Calculated properties

| Formula | Symmetry | Method | Atomic volume [Å³ per atom] |
|---|---|---|---|
| Cu33Ag7 | P1, #1 | r²SCAN | 12.5 |